tetragonal InSc₃Zn₂ (P4/mmm), Sc-site W (8-fold site), substituted fraction x = 1/12; PET-OMat-S (machine-learned potential); ΔE_sub: 2.34 eV
trigonal C₂Ge₂Sc₃Zr (P3m1), Sc-site Hf (site 1 of 3), substituted fraction x = 1/12; SOGGA11 (remark: doubtful: it includes the strain energy of another functional's geometry); ΔE_sub: -0.52 eV
AlCNb₂ MAX phase, Al-site Li, substituted fraction x = 1/8; r2SCAN+rVV10 (remark: doubtful); ΔE_sub: 1.76 eV
monoclinic Hg₃Se₄Tl₂ (C2/c), Se-site P (site 1 of 2), substituted fraction x = 1/16; r2SCAN; ΔE_sub: 1.87 eV
delta-Al₃Ni₂ (P3̄m1), Al-site Mn (6-fold site), substituted fraction x = 1/18; AM05 (remark: doubtful: it includes the strain energy of another functional's geometry); ΔE_sub: 1.74 eV
tetragonal O₄Sn₂Ti (P4₂/mbc), Sn-site Sc, substituted fraction x = 1/8; vdW-DF-C09 (remark: doubtful: it includes the strain energy of another functional's geometry); ΔE_sub: -3.36 eV
Ca2Pd3AgSb4 (C222), Zn substituting for Pd (5-fold site), 1 in 9; BEEF-vdW (remark: doubtful: it includes the strain energy of another functional's geometry); ΔE_sub: 0.90 eV
monoclinic Ba₂Cu₃O₅ (C2/m), Cu-site Cr (4-fold site), substituted fraction x = 1/15; r2SCAN; ΔE_sub: -2.66 eV
monoclinic ordered Sn₀.₂Ge₀.₆Si₀.₂ (Cm), Ge-site In (site 1 of 6), substituted fraction x = 1/18; r2SCAN; ΔE_sub: 0.53 eV
As8Se3 (R-3m), P substituting for Se (6-fold site), 1 in 12; PET-OMAD-S (machine-learned potential) (remark: doubtful: it includes the strain energy of another functional's geometry); ΔE_sub: 0.78 eV
trigonal AlGe₂InSr (P3m1), Al-site Tl, substituted fraction x = 1/9; LDA (remark: doubtful: it includes the strain energy of another functional's geometry); ΔE_sub: 0.54 eV
Sc2Nb3Ge3 (Amm2), Sb substituting for Ge (site 2 of 4), 1 in 12; HSE06; ΔE_sub: 0.45 eV
cubic Cl₆ReTl₂ (Fm3̄m), Tl-site Pb, substituted fraction x = 1/8; r2SCAN+rVV10 (remark: not the ground state; doubtful: the cell's symmetry or starting geometry may have kept it from a lower structure); ΔE_sub: 1.00 eV
TaIr (Pmma), As substituting for Ir (site 1 of 2), 1 in 12; HSE06; ΔE_sub: 1.56 eV
tetragonal CaGa₂PdPt (I4̄m2), Ga-site Sn, substituted fraction x = 1/10; r2SCAN+SOC; ΔE_sub: 0.52 eV
rhombohedral Al₂As₈Ga₅In (R3m), Al-site Pb (site 1 of 2), substituted fraction x = 1/6; PBEsol (remark: doubtful: it relaxed to a cell whose proportions differ from the given one's by over 8%); ΔE_sub: 1.85 eV
spinel ZnGa2O4 (Fd-3m), Ir substituting for Zn, 1 in 4; PBEsol; ΔE_sub: 6.47 eV
monoclinic Ca₂Cu₉Sr (C2/m), Cu-site Ag (site 2 of 3), substituted fraction x = 1/27; PBEsol; ΔE_sub: 0.02 eV
MnP-type PdSi, Pd-site Li, substituted fraction x = 1/16; MACE-MPA-0 (machine-learned potential); ΔE_sub: 1.03 eV
orthorhombic MgP₃Rh₄Y₂ (C222), Y-site Hf, substituted fraction x = 1/6; r2SCAN+SOC (remark: doubtful: it includes the strain energy of another functional's geometry); ΔE_sub: 1.19 eV
tetragonal LaPRh (I4₁md), La-site Ba, substituted fraction x = 1/10; PBEsol; ΔE_sub: 1.52 eV
tetragonal CaGe₂Pd₅Y (P4/mmm), Ge-site Al, substituted fraction x = 1/8; PBEsol; ΔE_sub: -0.02 eV
Zr3AlN (Cmcm), Sc substituting for Zr (15-fold site), 1 in 18; PBEsol; ΔE_sub: 0.13 eV
B2 AlIr (Pm3̄m), Al-site Mo, substituted fraction x = 1/16; SevenNet-0 (machine-learned potential); ΔE_sub: 1.46 eV